Calculated properties

HISS gives an O vacancy with added H and F near the interface of amorphous SiO₂ on amorphous InGaZnO₄ (depth in a-InGaZnO₄ = 1.3 Å, relative to interface 1) (remark: one site in one model; shallow levels aren't counted) a stable charge state across the a-InGaZnO₄ band gap of 2 e.